Computed values

Crystal & Space group & Theory & Result \\
\hline
In$_{5}$Ni$_{6}$Mg & Immm, no. 71 & r2SCAN & R(450 nm) 34 %; R(550 nm) 42 %; R(633 nm) 39 %; R(650 nm) 41 % \\
Ti2NbIr5 & Pbam & r2SCAN & N(E$_{F}$) with SOC 0.52 per eV per atom; E$_{coh}$ (SOC) 6.70 eV atom⁻¹ \\
Sn$_{2}$PbI$_{6}$ & R$\bar{3}$m, no. 166 & r2SCAN+rVV10 & distance between the nearest tin and iodine atoms 3.19 Å; distance between the nearest lead and iodine atoms 3.23 Å \\
Sn$_{4}$Mg$_{6}$Ba & P$\bar{6}$m2, no. 187 & r2SCAN & maximum ρλ over the transport axes 118 ×10⁻¹⁶ Ω m² \\
Zn$_{5}$Rh$_{6}$Hf & Cmmm, no. 65 & r2SCAN & average imaginary part of the interband relative permittivity (800–2500 nm) 30 \\
C$_{2}$H$_{10}$MgN$_{8}$O$_{4}$ & P2$_{1}$/c, no. 14 & r2SCAN+rVV10 & band gap pressure coefficient -19.6 meV/GPa; computed band-gap deformation potential dE_g/d ln V 0.44 eV; computed change in the smallest direct energy gap per unit volumetric strain 0.59 eV; bulk modulus 22.5 GPa \\
LiSiS$_{2}$ & P2/m, no. 10 & r2SCAN & average volume per atom 19 Å^3/atom \\
OsNaO$_{4}$ & I4$_{1}$/a, no. 88 & r2SCAN & electron effective mass m* 3.90 m0 \\